First-principles data

S2 Si1 [I$\bar{4}$2d, tetragonal] by HSE => theoretical bandgap 3.55 eV
O4 Ru1 Y1 [P2$_{1}$/c, monoclinic] by r²SCAN => theoretical bandgap 0.80 eV